Calculations on interstitial O near the a-Al2O3/a-SiO2 interface (depth of 0.9 Å in amorphous Al2O3 from interface 2, 4 Al neighbor(s) in charge state +2, 4 Al neighbor(s) in charge state -2) with HSE06 (remark: one site in one model; the glass itself may hold the carrier; the defect moves or rebonds away from this site; an unsure charge correction; this method missed its lab check) yield a transition level above valence band of amorphous Al2O3 (+2/0) of 0.37 eV, a transition level below conduction band of amorphous Al2O3 (+2/0) of 5.07 eV, a transition level above valence band of amorphous SiO2 (+2/0) of 0.86 eV and a transition level below conduction band of amorphous SiO2 (+2/0) of 6.62 eV.